Calculated properties

r2SCAN+rVV10 run on Si-substituted Pca2₁ Hf0.25Zr0.75O2, 3.12% of cation sites, unstressed, disorder represented by a single Zr24Hf7SiO64 quasirandom cell finished: mean static dielectric constant at fixed strain = 25.8, static dielectric constant along the long a axis at fixed strain = 21.4, ε22^S (static) = 29.1, clamped static relative permittivity along the polar axis c = 26.9
r2SCAN+rVV10 run on hydroxylated anatase TiO2(001) at a terminal OH coverage of 4.7 nm⁻², O atom (bonded to H and O, and to Ti of the surface) of intact adsorbed H2O2, areal coverage of 0.78 per square nanometer (remark: the real surface's full reconstruction is left out) finished: oxygen–hydrogen bond length = 0.97 Å, d_O-O = 1.44 Å, adsorbate–surface O–Ti bond length = 2.26 Å, height along the surface normal, measured from the adsorbate-free slab's topmost heavy atom = 0.5 Å